Calculated properties

r2SCAN+rVV10 predicts that cubic Sr6ZrO8 [Fm-3m, #225] has a computed energy gap of 4.27 eV.
AFQMC on the volume (with the RPA's size correction) predicts that ZnSc2O4 spinel has a B_0 (AFQMC) of 175 GPa, an AFQMC equilibrium volume of 11.92 Å³ per atom and a ΔV/V (AFQMC − DFT) of 0.4 %.
r2SCAN gives orthorhombic Fe4Co [Cmmm, #65] a formation energy per atom of -0.10 eV/atom.
r2SCAN gives hexagonal Co5Ni [P-62m, #189] a modulus of rigidity of 88 GPa and an elastic modulus of 235 GPa.
r2SCAN gives the (112) surface of Ag2Au2In [C2/c] a surface energy per unit area of 0.75 J/m².
r2SCAN gives the (010) orthorhombic LiSi3P3 surface [Pmc2_1, #26] a surface energy per unit area of 0.26 J/m².
PBEsol predicts that orthorhombic Pd4InSi [Pnma, #62] has an atomic volume of 15.3 Å³ per atom.
r2SCAN gives CsCuO [Cmcm] a formation energy per atom of -1.07 eV/atom.
r2SCAN+rVV10 gives monoclinic tin(II) tetrachloroaluminate [C2/c, #15] an atomic volume of 27.7 Å³ per atom.
r2SCAN gives tetragonal Sr2CaF6 [I4/mmm, #139] a compression modulus of 79 GPa.
r2SCAN gives orthorhombic Fe13Pt3 [Amm2, #38] a formation energy per atom of -0.14 eV/atom.
r2SCAN gives tetragonal In4GeS3 [I4/mmm, #139] a modulus of rigidity of 34 GPa and an elastic modulus of 88 GPa.
PBEsol+DMFT at 600 K with a fixed double counting gives triclinic Mn2Fe5 [P-1, #2] a magnetic-ion contribution to the states at the poorer edge of the DMFT gap (0 if there is no gap or a wide band sets it) of 0.00 % and a site-averaged persistent magnetic moment μ_Mn in DMFT of 3.06 Bohr magnetons.
HSE06 gives rhombohedral KNa2YBr6 [R3, #146] a computed minimum vertical gap between the valence and conduction bands of 5.82 eV.
r2SCAN gives orthorhombic Sc2Se2S [Fddd, #70] a crystallographic density D_x of 4.01 g/cm^3, a ΔE vs. competing phases of 5 meV per atom and an atomization energy per atom of 5.25 eV/atom.
r2SCAN+U predicts that triclinic KMo2(P2O7)2 [P-1, #2] has an atomic volume of 13.5 Å³ per atom.